{"compound": "ZnTi(BO3)2", "space_group": "P21/c, No. 14", "system": "N_O defect, site 4e at 0.48 0.54 0.76", "method": "r2SCAN with HSE06 band edges", "zero phonon line (electron capture at charge 0) [eV]": 2.32, "relaxation energy (electron capture at charge 0) [eV]": 1.08, "mean phonon energy (electron capture at charge 0) [meV]": 94, "classical barrier to nonradiative capture (electron capture at charge 0) [eV]": 0.36, "emission peak if radiative (electron capture at charge 0) [eV]": 1.25, "emission width at 300 K (electron capture at charge 0) [eV]": 0.77}
{"compound": "Ba2MnReO6", "space_group": "Fm-3m, No. 225", "method": "r2SCAN+U", "states at Fermi level with spin-orbit coupling [per eV per atom]": 0.30}
{"compound": "BaSc4Si5O17", "space_group": "P21/m", "system": "(010) surface, ending in half a plane of O over ScO", "method": "DFT-r2SCAN", "outer atoms move out from slab middle (O) [Å]": 0.04}
{"compound": "ScAsS3", "space_group": "Pnma", "system": "As on S's site, site 4c at 0.3 0.25 0.21", "method": "DFT-HSE06", "transition level above valence band (+1/0) [eV]": 0.80, "transition level below conduction band (+1/0) [eV]": 0.79, "transition level above valence band (0/-1) [eV]": 1.04, "transition level below conduction band (0/-1) [eV]": 0.55}
{"compound": "V5Al2C3 (0001) surface", "space_group": "R-3m, No. 166", "system": "Al-terminated, with V and C beneath and, on the other side, V-terminated, with C beneath", "method": "DFT-r2SCAN", "mean surface energy [J/m²]": 2.42, "mean tensile surface stress averaged over directions [N/m]": 0.3}
{"compound": "alpha-strontium aluminate", "system": "Si_Al defect, site 2a at 0.22 0.32 0.71", "method": "DD-RSH-CAM", "transition level above valence band (+1/-1) [eV]": 7.71, "transition level below conduction band (+1/-1) [eV]": 0.58}
{"compound": "Al2GeO4F2 (110) surface", "space_group": "Pnma, No. 62", "system": "terminated by a half layer of O, with Al, O, O, GeF2, AlO, AlO, GeF2, O, O, Al and 2 O beneath, from the bulk band edges", "method": "DFT-HSE06", "ionization potential [eV]": 9.21}
{"compound": "GdAgGe (0001) surface", "space_group": "P-62m, No. 189", "system": "Gd3Ge-terminated, with Ag3Ge2 beneath", "method": "DFT-r2SCAN", "work function [eV]": 3.40}